First-principles data

amorphous Ga2O3, O atom (bonded to 4 Ga; 2.70 Å from the defect) at interstitial H (charge -1; as a hydroxyl; nearest metals Ga at 2.3 Å, Ga at 2.5 Å, Ga at 2.6 Å, Ga at 2.9 Å and Ga at 3.2 Å); HSE06 on r2SCAN geometries (remark: such values missed their lab check; a learned potential made the glass; metals trap two of the electrons, and in HSE06 such forms are almost never as stable as charge +1; includes a lasting rearrangement of the glass); quadrupole coupling C_Q of ¹⁷O -2.98 MHz
clean Si0.25Ge0.75(001)-2×1, band of the bend of SiH bonded to two Ge and Si (2 modes per cell) at the reacting site after the step SiH4(g) → SiH3* + H* (at the two atoms of one dimer (bare Si and bare Si)), cell covering 2.5 square nanometres; PBEsol (remark: the product may have lower forms); harmonic wavenumber (intensity-weighted mean) 574 cm-1
Br atom elimination from TaClBr4 upon gas-phase electron capture to leave the TaClBr3⁻ anion; ωB97M-V//ωB97X-D3(BJ) (remark: not checked against measurements; far from the other functionals); thermochemical threshold energy at 0 K 0.50 eV
reaction Rh(C2H4)2(acac)(g) + 43/4 O2(g) → Rh(s) + 7 CO2(g) + 2 CO(g) + 15/2 H2O(g), acac: acetylacetonate; CCSD(T) with measured sublimation enthalpies; reaction enthalpy at 298 K -47.47 eV
I atom elimination from BBrI2 upon gas-phase electron capture to leave the BBrI⁻ anion; PBE0-D3(BJ)//ωB97X-D3(BJ) (remark: not checked against measurements); thermochemical threshold energy at 0 K 1.76 eV
aqueous conversion of [NbOF(OH)3(H2O)]⁻ (distorted octahedral, singlet) to [NbO2F(OH)]⁻ (tetrahedral, singlet), water gained or lost referenced to the liquid; ωB97M-V/SMD//B3LYP-D4 with no outer waters (remark: not checked against measurements); standard Gibbs energy change at 25 °C 21.2 kJ/mol
SiHN(C(CH3)(NCH(CH3)2))(CH(CH3)2)* decomposition to SiH* and iPr-amd* on NiSi(111) with Ni/Si termination, iPr-amd: N,N'-diisopropylacetamidinate; harmonic transition-state theory on optB88-vdW//rev-vdW-DF2 (remark: the same calculation in rev-vdW-DF2 missed its lab check on barriers; the surface itself rearranges; the saddle has no imaginary mode on a rigid slab); log10 of the forward rate constant in s⁻¹ (200 °C) 7.4; log10 of the forward rate constant in s⁻¹ (300 °C) 8.2; log10 of the forward rate constant in s⁻¹ (400 °C) 8.8
Al (aluminum) (space group Fm-3m), unsupported (100) film with a thickness of 0.4 nm, made, 2 atomic layers thick, [001] transport direction, T = 300 K; r²SCAN (remark: not checked against measurements); ballistic conductance per width 9.10 G₀/nm; ballistic conductance per cross-sectional area 1.77 ×10¹⁵ S/m²; ratio to the bulk's ballistic conductance per area 1.20; ratio to the bulk's conductivity (at the same constant relaxation time) 1.10
an isolated pair of neutral Zr and Nb atoms, lowest electronic state found, head-on collision, by centre-of-mass energy; scalar-relativistic r2SCAN (remark: not checked against measurements); distance of closest approach (at 1000 eV) 0.656 Å; distance of closest approach (at 3000 eV) 0.4681 Å
freestanding HfO2 membrane with (-111) faces and 8 cation layers, derived from the monoclinic P21/c polymorph, 4 O per face in a 44 Å² surface unit cell, each replaced with 2 F; r2SCAN+rVV10 (remark: not checked against measurements); effective coordination number in cation layer 1 (counted from the surface, mean of both faces) 6.6; effective coordination number in cation layer 2 (counted from the surface, mean of both faces) 6.8; effective coordination number in cation layer 3 (counted from the surface, mean of both faces) 6.7; effective coordination number in cation layer 4 (counted from the surface, mean of both faces) 6.8
Hf/N-terminated HfN(100) with adsorbed CH3CHCH2; rev-vdW-DF2 (remark: the program warned about an electronic state); shortest bond from adsorbate C to surface Hf 2.30 Å; longest C-H bond length within the adsorbate 1.12 Å; longest C-C bond length within the adsorbate 1.56 Å
first transition state in the aqueous oxidation of the Si-H bond of SiH(SiH3)2-H (a cluster model of silicon) by ClO⁻, 3 further explicit waters, etchant at 1 mol/L, multistep oxidation; at this point: Si-O forms; ωB97M-V/SMD//B3LYP-D4; Si-H Wiberg bond order (bond to the leaving group) 0.81; intrinsic atomic orbital charge on the central Si 0.30 e; intrinsic atomic orbital charge on the leaving H -0.23 e; Si-O Wiberg bond order (forming bond) 0.21
an isolated pair of neutral He and Hf atoms, lowest electronic state found; scalar-relativistic r2SCAN; highest occupied orbital energy (1.4 Å apart) -4.05 eV; highest occupied orbital energy (1.5 Å apart) -4.00 eV; highest occupied orbital energy (1.6 Å apart) -3.96 eV; highest occupied orbital energy (1.8 Å apart) -3.88 eV; highest occupied orbital energy (2 Å apart) -3.81 eV; highest occupied orbital energy (2.2 Å apart) -3.75 eV
C6* (chain) → CCCC* + C2* on Si-terminated Mo3Si(110), chain-C6: a chain of bare carbon atoms; harmonic transition-state theory on rev-vdW-DF2 (remark: this method missed its lab check on barriers); log10 of the forward rate constant in s⁻¹ (200 °C) 1.8; log10 of the forward rate constant in s⁻¹ (300 °C) 3.9; log10 of the forward rate constant in s⁻¹ (400 °C) 5.3; log10 of the backward rate constant in s⁻¹ (300 °C, per site at unit coverages) 3.8
substitutional Ba_Hf defect at the (010) 180° domain wall of Pca2_1 Hf0.5Zr0.5O2, for a defect in the -2 charge state at (0, 0, 0) of the nonpolar parent cell, one per 53 Å² of wall, cation layers alternating along c, tetragonal distortion inverted, polar layers in registry, Pbca-like wall advancing as O moves through the cation plane; r2SCAN on r2SCAN+rVV10 geometries (remark: not checked against measurements; uncorrected for its images' field, which can attract the wall); barrier for the wall to step through the defect (easier direction) 0.675 eV; barrier for the wall to step through the defect (harder direction) 0.809 eV; highest overall climb for the wall to pass the defect (easier direction) 0.945 eV; highest overall climb for the wall to pass the defect (harder direction) 1.080 eV
Ir(acac)2 adsorbed on Si-terminated IrSi(011) (axes b < a < c), acac: acetylacetonate; r2SCAN+rVV10//rev-vdW-DF2 (remark: the same calculation in rev-vdW-DF2 missed its lab check); formation energy (against Ir(s), CH4(g), H2O(g) and H2(g)) 9.34 eV